DFT results

crystal & case & theory & d_min(Hf_molecule–Co_surface) [Å] & d_min(Cl_molecule–Co_surface) [Å] & largest Hf-Cl bond stretch on adsorption [%] & net Bader charge of the adsorbed molecule [e] \\
\hline
pristine Co(0001) & HfCl4 adsorbed, in-plane cell area 0.84 nm² & r2SCAN+rVV10 & 2.31 & 2.52 & 11 & -0.55 \\